First-principles data

## Mo2S3Se (Cm, No. 8), isolated sheet, 1 layer
SCAN results
remark: doubtful
ionization potential: 6.18 eV

## HgZnTe2 (R3m)
Stillinger-Weber (force field) results
volume: 30.9 Å³/atom

## Mo4SSeTe6, neutral tellurium vacancy (VTe) (site 3 of 6) in a sheet, 24-atom cell
GGA-PBEsol results
height between the outermost atoms: 10.71 Å
mean outward shift of the defect site's first shell of neighbours: -0.016 Å
largest shift of a host atom: 0.230 Å

## InAlSbP (Cm, No. 8)
DFT-LDA results
mean distance from Sb to its 4 nearest neighbours: 2.699 Å
mean distance from P to its 4 nearest neighbours: 2.470 Å